DFT-r2SCAN run on amorphous oxide with a metal composition of In:Ga:Zn = 2:1:1, O atom (bonded to 2 In and 1 Zn; 2.60 Å from the defect) at an O vacancy holding one H (charge -1; as H on metal; the missing O was bonded to 2 In and 1 Ga; nearest metals In at 2.0 Å, In at 2.1 Å, Ga at 2.1 Å, Zn at 2.7 Å and Zn at 3.2 Å) (remark: such values missed their lab check; a learned potential made the glass; it may ionize in a larger cell; metals trap two of the electrons, and in HSE06 such forms are almost never as stable as charge +1) finished: ¹⁷O QCC (C_Q) = 4.96 MHz, electric field gradient asymmetry parameter = 0.48
r2SCAN on HSE06 geometries run on α-quartz SiO2 (space group P3221), Ge on Si's site next to interstitial K, charge 0, spin 1/2, about C1 symmetry, nucleus: O with 1 Si at 1.60 Å, 1 Ge at 1.83 Å and 1 K at 2.88 Å, 1.83 Å from the atom with the most spin (remark: this charge is never the stable one; in a test radical the isotropic part was over 25% off the all-electron value) finished: ¹⁷O isotropic hyperfine coupling constant = -19.4 MHz, axial component of the ¹⁷O hyperfine tensor, (A∥ − A_iso)/2 = -3.98 MHz
r2SCAN on r2SCAN+rVV10 geometries run on AlN(10-10), with one OH on each top Al and one H on each top N, Al atom (bonded to 3 C, and to O of the surface) of intact adsorbed AlMe3, coverage 1.08 per nm² (remark: the surface is metastable, as it has a lower form) finished: atoms-in-molecules (AIM) charge on Al in the ground state = 2.32 e, Bader charge of Al with the core hole (hole charge included) = 2.43 e, number of electrons gained by the adsorbate on core-hole formation from Bader analysis, which overestimates the charge transfer = 0.14
DFT-r2SCAN run on a-InZnO (In:Zn = 1:3), In atom (bonded to 4 O; 2.80 Å from the defect) at interstitial H (charge -1; as a hydroxyl; nearest metals Zn at 2.3 Å, Zn at 2.4 Å, Zn at 2.4 Å, In at 2.7 Å and Zn at 2.8 Å) (remark: not checked against measurements; a learned potential made the glass; it may ionize in a larger cell; metals trap two of the electrons, and in HSE06 such forms are almost never as stable as charge +1; includes a lasting rearrangement of the glass; without the cell's charged background, about 0.2 eV higher per unit of positive charge; with the core hole its sign may differ) finished: initial-state In 1s core-level shift (CLS) from the mean In binding energy in the defect-free film = 0.08 eV, initial-state In 1s core-level shift (CLS) from the same atom's binding energy in the pristine structure = 0.05 eV